First-principles data

crystal  symmetry  functional  result
(10-14)-oriented B6Sb surface  R-3m, No. 166  r2SCAN+rVV10  surface energy 1.86 J/m²
ZrFe4Al8  I4/mmm, No. 139  DFT-r2SCAN  highest magnetic moment on any atom 1.90 μ_B; magnetic polarization J 0.41 T; abs(P(E_F)) 9 %; E(lowest non-FM order) − E(FM) 14 meV per magnetic atom